{"formula": "ReIr7", "sg": "Fm-3m", "xc": "DFT-r2SCAN", "density ρ [g/cm^3]": 22.37, "formation energy ΔE_cp relative to the most competing phases [meV/atom]": 60, "E_coh [eV/atom]": 7.19, "density of states at the Fermi energy [per eV per atom]": 0.90}
{"formula": "Al12 Eu2 Mn5", "sg": "R3̄m", "xc": "DFT-r2SCAN", "remark": "the magnetic order is undecided", "magnetic moment [μ_B/atom]": 1.15}
{"formula": "Mn1 Ni27 O28", "sg": "C2/m", "xc": "r²SCAN+U", "G-modulus [GPa]": 106, "elastic modulus [GPa]": 272}
{"formula": "Gd2 O2 Se3 V2", "sg": "C2/m", "xc": "DFT-r2SCAN", "volume per atom [Å³ per atom]": 18.3}
{"formula": "Ac3SbAsN", "sg": "P21/c", "xc": "the study of doping limits (r²SCAN+rVV10, against HSE06's band edges)", "p-type doping limit above the VBM [eV]": 0.22, "n-type doping limit below the conduction band minimum [eV]": -1.07}
{"formula": "Mg6 O8 Ti1 (100)", "sg": "C2/m", "xc": "DFT-r2SCAN", "surface energy [J/m²]": 2.56}
{"formula": "Al1 Cd1 K1 P2", "sg": "P2/m", "xc": "DFT-r2SCAN", "G-modulus [GPa]": 30, "elastic modulus [GPa]": 73}
{"formula": "Bi1 V1 Zr1 (001)", "sg": "I4/mmm", "xc": "r²SCAN+rVV10", "work function φ [eV]": 3.60}
{"formula": "MgIn2Se4", "sg": "Fd-3m", "xc": "DFT-r2SCAN", "high-frequency dielectric constant ε_∞ (r2SCAN)": 6.81}
{"formula": "Nd3 Rb3 S5 Se1", "sg": "P6₃", "xc": "DFT-r2SCAN", "enthalpy of formation [eV/atom]": -2.08}
{"formula": "Hf1 Mn1 O3 (112̄6)", "sg": "R3c", "xc": "r²SCAN+U", "surface energy [J/m²]": 1.57}
{"formula": "Ir6 Si1 Y2", "sg": "Fm3̄m", "case": "neutral vacancy on the Y sublattice (V_Y)", "xc": "DFT-r2SCAN", "change in net magnetic moment per vacancy [μB]": 0.00}
{"formula": "Rb5Li4CuMg2Zn3TeS9", "sg": "Imm2", "xc": "DD-r²SCANH with spin-orbit coupling", "offset of the lowest direct gap above the band gap computed with DD-r²SCANH [eV]": 0.00}
{"formula": "Lu2 Mn1 Mo2 O12 (100)", "sg": "Pbcn", "case": "slab: large", "xc": "the study of adsorption in HSE06+D4 (starting from r²SCAN's structures)", "HSE06-D4 adsorption energy of OH [eV]": 2.26}
{"formula": "Lu2O2Te", "sg": "Pnma", "xc": "DFT-HSE06", "computed bandgap energy [eV]": 2.41}
{"formula": "Ni6Cu3Ga2Si", "sg": "Immm", "xc": "DFT-r2SCAN", "volume per atom [Å³ per atom]": 11.1}